Calculated properties

crystal; method; remark; result
the reaction HfCp2Cl* → HfCpCl* + (Cp)* on Si-terminated HfSi(210) (axes b < c < a); rev-vdW-DF2; -; "Hf-C distance in the transition state (breaking bond) 2.85 Å; magnitude of the transition state's imaginary frequency (rigid slab) 74 cm-1; net Bader charge on the adsorbate in the transition state -0.23 e; zero-point correction to the forward barrier -0.01 eV"
reaction Hf(cyclo[C(CH2)CHCHCHCH])(CH3O)(MeCp)(CH3)* → Hf(CH3O)(MeCp)(CH3)* + cyclo[C(CH2)CHCHCHCH]* on Hf/N-terminated HfN(100); rev-vdW-DF2; the saddle has no imaginary mode on a rigid slab; "Hf-C distance in the transition state (breaking bond) 3.06 Å; net Bader charge on the adsorbate in the transition state -1.47 e; zero-point correction to the forward barrier -0.07 eV"